formula; system; functional; remark; site-to-site jump distance across the barrier [Å]; greatest start-to-end displacement of an atom of the glass matrix in the activated hop [Å]; energy barrier for that single jump from its higher-energy side at coarser settings [eV]; Em of that single hop from its lower-energy site (coarser settings) [eV]
a-SiO2 after densification; one N2 molecule, single-cell bottleneck in a ring containing 8 silicon and 8 oxygen atoms, center-to-nearest-atom distance 1.66 Å in the pristine glass, closest approach 2.49 Å between N and O; r2SCAN+rVV10; the glass is a bond-switching model; 6.0; 0.5; 0.53; 1.91